Simulation summary

tetragonal PaWO4 [I-4m2] by r2SCAN+U => shortest W–O distance 2.12 Å, shortest Pa–O distance 2.18 Å
monoclinic Nd2MgPtO6 [P2_1/c] by r2SCAN meta-GGA => shortest Pt–O distance 2.02 Å, shortest Mg–O distance 2.04 Å, shortest Nd–O distance 2.36 Å
monoclinic Cs2Hg2PdCl8 [C2/m] by r2SCAN+rVV10 => shortest Pd–Cl distance 2.31 Å, shortest Hg–Cl distance 2.34 Å, shortest Cs–Cl distance 3.44 Å
tetragonal Li2PuTiF8 [I-4] by r2SCAN+U => shortest Li–F distance 1.89 Å, shortest Ti–F distance 2.11 Å, shortest Pu–F distance 2.35 Å
La2Fe12P7 [Pm] by r2SCAN meta-GGA => shortest Fe–P distance 2.21 Å, shortest La–P distance 2.91 Å
Tl3Pu2O7 [Cmmm] by r2SCAN+rVV10 => shortest Pu–O distance 1.88 Å, shortest Tl–O distance 2.91 Å
hexagonal PaCuSi [P6_3/mmc] by r2SCAN meta-GGA => shortest Cu–Si distance 2.30 Å, shortest Pa–Cu distance 3.04 Å
C8H15B9O2Ru [P21] by r2SCAN+rVV10 => shortest H–C distance 1.08 Å, shortest C–O distance 1.14 Å, shortest H–B distance 1.18 Å, closest C–C contact distance 1.39 Å, shortest Ru–C distance 1.89 Å
triclinic C16H17ClO4 [P-1] by r2SCAN+rVV10 => shortest C–H distance 1.08 Å, shortest C–O distance 1.36 Å, closest C–C contact distance 1.38 Å, shortest C–Cl distance 1.74 Å
rhombohedral CaBi2Al2O7 [R32] by r2SCAN meta-GGA => shortest Al–O distance 1.75 Å, shortest Bi–O distance 2.08 Å, shortest Ca–O distance 2.43 Å
orthorhombic MgSeO3 [Pnma] by r2SCAN meta-GGA => shortest Se–O distance 1.70 Å, shortest Mg–O distance 2.02 Å
Mn5Co6Ru [Cmmm] by r2SCAN meta-GGA => shortest Co–Ru distance 2.47 Å, shortest Mn–Co distance 2.47 Å
monoclinic Cs2TcCl2F4 [C2/m] by r2SCAN+rVV10 => shortest Tc–F distance 1.95 Å, shortest Tc–Cl distance 2.35 Å, shortest Cs–F distance 3.16 Å
tetragonal K4HfSe4 [P4_2/nmc] by r2SCAN+rVV10 => shortest Hf–Se distance 2.50 Å, shortest K–Se distance 3.29 Å
Ti2CrCo [P4/mmm] by r2SCAN meta-GGA => shortest Ti–Co distance 2.59 Å, shortest Ti–Cr distance 2.64 Å
monoclinic ScMg2Ag6 [C2/c] by r2SCAN meta-GGA => closest Ag–Ag contact distance 2.81 Å, shortest Mg–Ag distance 2.82 Å, shortest Sc–Ag distance 2.89 Å